DFT results

Within DFT (r2SCAN), Ca₂Cu₇Zn₃ (space group No. 10) is found to have a shear modulus of 40.1 GPa, a Young's modulus of 105 GPa, a Poisson ratio of 0.31, a density of 6.49 g/cm³, a hydrostatic bulk modulus of 92.1 GPa and a universal anisotropy index of 0.12.
Within DFT (r2SCAN), ScTiCu₄Sn₂ (space group No. 123) is found to have a shear modulus of 45.9 GPa, a Young's modulus of 122 GPa, a Poisson ratio of 0.33, a density of 7.76 g/cm³, a hydrostatic bulk modulus of 117 GPa and a universal anisotropy index of 1.7.
Cu₃Co₃Se₈ (space group No. 166) was studied in DFT (r2SCAN), where its shear modulus equals 32.6 GPa, its Young's modulus equals 87.8 GPa, its Poisson ratio equals 0.35, its density equals 6.57 g/cm³, its hydrostatic bulk modulus equals 94.6 GPa and its universal anisotropy index equals 0.06.
Within DFT (r2SCAN), Nb₂VMo₃ (space group No. 123) is found to have a shear modulus of 67.0 GPa, a Young's modulus of 183 GPa, a Poisson ratio of 0.37, a density of 9.13 g/cm³, a hydrostatic bulk modulus of 228 GPa and a universal anisotropy index of 1.3.
Ca₅Ga₂Al₃Sn (space group No. 187) was studied in DFT (r2SCAN), where its shear modulus equals 30.2 GPa, its Young's modulus equals 74.9 GPa, its Poisson ratio equals 0.24, its density equals 3.32 g/cm³, its hydrostatic bulk modulus equals 47.5 GPa and its universal anisotropy index equals 0.03.
Mg₂Ni₃Sn (space group No. 194) was studied in DFT (r2SCAN), where its shear modulus equals 53.0 GPa, its Young's modulus equals 138 GPa, its Poisson ratio equals 0.30, its density equals 6.40 g/cm³, its hydrostatic bulk modulus equals 117 GPa and its universal anisotropy index equals 0.40.
Within r2SCAN+rVV10, Ca₂InBi₄ (space group No. 139) is found to have a shear modulus of 15.9 GPa, a Young's modulus of 42.6 GPa, a Poisson ratio of 0.33, a density of 7.74 g/cm³, a hydrostatic bulk modulus of 42.2 GPa and a universal anisotropy index of 0.79.
Ti3Rh4In (space group R-3m) was studied in DFT (r2SCAN), where its shear modulus equals 38.2 GPa, its Young's modulus equals 107 GPa, its Poisson ratio equals 0.40, its density equals 9.04 g/cm³, its hydrostatic bulk modulus equals 175 GPa and its universal anisotropy index equals 3.3.
Within DFT (r2SCAN), PtBe₁₂ (space group No. 139) is found to have a shear modulus of 86.8 GPa, a Young's modulus of 215 GPa, a Poisson ratio of 0.24, a density of 4.61 g/cm³, a hydrostatic bulk modulus of 138 GPa and a universal anisotropy index of 2.0. Experimentally, it has a density of 4.521 g/cm³ (X-ray density).
TbNiGe (space group Pnma) was studied in DFT (r2SCAN), where its shear modulus equals 61.5 GPa, its Young's modulus equals 156 GPa, its Poisson ratio equals 0.27, its density equals 9.08 g/cm³, its hydrostatic bulk modulus equals 110 GPa and its universal anisotropy index equals 0.25.
CaBi2O4 (space group Imma) was studied in DFT (r2SCAN), where its shear modulus equals 23.0 GPa, its Young's modulus equals 64.5 GPa, its Poisson ratio equals 0.40, its density equals 7.30 g/cm³, its hydrostatic bulk modulus equals 110 GPa and its universal anisotropy index equals 0.28.
PdAuF₄ (space group No. 15) was studied in DFT (r2SCAN), where its shear modulus equals 14.0 GPa, its Young's modulus equals 36.9 GPa, its Poisson ratio equals 0.32, its density equals 6.55 g/cm³, its hydrostatic bulk modulus equals 32.3 GPa and its universal anisotropy index equals 3.7.
Zr₂FeCo₃ (space group No. 194) was studied in DFT (r2SCAN), where its shear modulus equals 56.6 GPa, its Young's modulus equals 151 GPa, its Poisson ratio equals 0.33, its density equals 8.08 g/cm³, its hydrostatic bulk modulus equals 152 GPa and its universal anisotropy index equals 0.27.
Sr₂FeO₃Br (space group No. 129) was studied in r2SCAN+U+rVV10, where its shear modulus equals 39.8 GPa, its Young's modulus equals 96.8 GPa, its Poisson ratio equals 0.22, its density equals 5.10 g/cm³, its hydrostatic bulk modulus equals 44.9 GPa and its universal anisotropy index equals 1.8.
Within DFT (r2SCAN), NiCu3 (space group P63/mmc) is found to have a shear modulus of 56.4 GPa, a Young's modulus of 153 GPa, a Poisson ratio of 0.36, a density of 9.28 g/cm³, a hydrostatic bulk modulus of 179 GPa and a universal anisotropy index of 0.47.
Within r2SCAN+rVV10, C₁₆H₁₂FeN₆S₄ (space group No. 14) is found to have a shear modulus of 7.6 GPa, a Young's modulus of 19.4 GPa, a Poisson ratio of 0.28, a density of 1.67 g/cm³, a hydrostatic bulk modulus of 13.3 GPa and a universal anisotropy index of 1.2.
SrPdAuAl2 (space group P4/nmm) was studied in DFT (r2SCAN), where its shear modulus equals 28.6 GPa, its Young's modulus equals 77.0 GPa, its Poisson ratio equals 0.35, its density equals 7.17 g/cm³, its hydrostatic bulk modulus equals 83.7 GPa and its universal anisotropy index equals 0.51.
Within DFT (r2SCAN), Ta₉NbO₂₅ (space group No. 82) is found to have a shear modulus of 75.5 GPa, a Young's modulus of 199 GPa, a Poisson ratio of 0.32, a density of 7.35 g/cm³, a hydrostatic bulk modulus of 181 GPa and a universal anisotropy index of 1.3.
Within DFT (r2SCAN), Sc5Ru4Pt (space group P4/mmm) is found to have a shear modulus of 60.3 GPa, a Young's modulus of 160 GPa, a Poisson ratio of 0.33, a density of 8.29 g/cm³, a hydrostatic bulk modulus of 153 GPa and a universal anisotropy index of 0.28.
La3Fe2 (space group C2/m) was studied in DFT (r2SCAN), where its shear modulus equals 12.0 GPa, its Young's modulus equals 31.8 GPa, its Poisson ratio equals 0.32, its density equals 6.27 g/cm³, its hydrostatic bulk modulus equals 30.0 GPa and its universal anisotropy index equals 0.54.
Ca₂Pt₆Si (space group No. 12) was studied in DFT (r2SCAN), where its shear modulus equals 57.3 GPa, its Young's modulus equals 153 GPa, its Poisson ratio equals 0.34, its density equals 13.4 g/cm³, its hydrostatic bulk modulus equals 157 GPa and its universal anisotropy index equals 0.77.
RhB (space group P63/mmc) was studied in DFT (r2SCAN), where its shear modulus equals 114 GPa, its Young's modulus equals 302 GPa, its Poisson ratio equals 0.33, its density equals 9.35 g/cm³, its hydrostatic bulk modulus equals 292 GPa and its universal anisotropy index equals 0.93.
CuIn2Se3S (space group P1) was studied in r2SCAN+rVV10, where its shear modulus equals 13.6 GPa, its Young's modulus equals 36.7 GPa, its Poisson ratio equals 0.35, its density equals 5.34 g/cm³, its hydrostatic bulk modulus equals 39.4 GPa and its universal anisotropy index equals 1.3.
Sc₂Pd₄GaSn (space group No. 166) was studied in DFT (r2SCAN), where its shear modulus equals 31.9 GPa, its Young's modulus equals 88.9 GPa, its Poisson ratio equals 0.39, its density equals 8.75 g/cm³, its hydrostatic bulk modulus equals 138 GPa and its universal anisotropy index equals 2.6.
Within DFT (r2SCAN), KLiZnO₂ (space group No. 12) is found to have a shear modulus of 36.3 GPa, a Young's modulus of 92.3 GPa, a Poisson ratio of 0.27, a density of 3.75 g/cm³, a hydrostatic bulk modulus of 66.8 GPa and a universal anisotropy index of 0.50.
Within DFT (r2SCAN), CaTeO4 (space group P2/c) is found to have a shear modulus of 51.9 GPa, a Young's modulus of 134 GPa, a Poisson ratio of 0.29, a density of 4.88 g/cm³, a hydrostatic bulk modulus of 106 GPa and a universal anisotropy index of 1.3.
La₂IrZn₃Ga₄ (space group No. 115) was studied in DFT (r2SCAN), where its shear modulus equals 37.9 GPa, its Young's modulus equals 99.6 GPa, its Poisson ratio equals 0.32, its density equals 8.14 g/cm³, its hydrostatic bulk modulus equals 89.6 GPa and its universal anisotropy index equals 0.51.
Ti₃Ru₄Si (space group No. 166) was studied in DFT (r2SCAN), where its shear modulus equals 132 GPa, its Young's modulus equals 337 GPa, its Poisson ratio equals 0.27, its density equals 8.63 g/cm³, its hydrostatic bulk modulus equals 247 GPa and its universal anisotropy index equals 0.17.
Cu₂WO₄ (space group No. 2) was studied in DFT (r2SCAN), where its shear modulus equals 25.1 GPa, its Young's modulus equals 66.1 GPa, its Poisson ratio equals 0.32, its density equals 7.10 g/cm³, its hydrostatic bulk modulus equals 44.1 GPa and its universal anisotropy index equals 2.8.
Within r2SCAN+rVV10, Cd2Sn2SbP3 (space group C2) is found to have a shear modulus of 27.5 GPa, a Young's modulus of 71.5 GPa, a Poisson ratio of 0.30, a density of 5.16 g/cm³, a hydrostatic bulk modulus of 60.1 GPa and a universal anisotropy index of 0.71.
La₇Ge₃ (space group No. 186) was studied in DFT (r2SCAN), where its shear modulus equals 23.1 GPa, its Young's modulus equals 58.8 GPa, its Poisson ratio equals 0.27, its density equals 6.14 g/cm³, its hydrostatic bulk modulus equals 41.3 GPa and its universal anisotropy index equals 0.21.
Within DFT (r2SCAN), Y₂AgAl (space group No. 123) is found to have a shear modulus of 36.0 GPa, a Young's modulus of 91.9 GPa, a Poisson ratio of 0.28, a density of 5.46 g/cm³, a hydrostatic bulk modulus of 68.4 GPa and a universal anisotropy index of 0.69.